Computed values

Within GAM, O6PbRaTe (space group P312) is found to have a direction-averaged optical dielectric constant of 3.672 and a static refractive index n(0) averaged over directions of 1.916.
The (1 0 1) facet of MgN2Zr (space group I4_1/amd) (16.0 Å film) was studied in hybrid DFT (HSE06), where its calculated E_g (direct) equals 2.024 eV.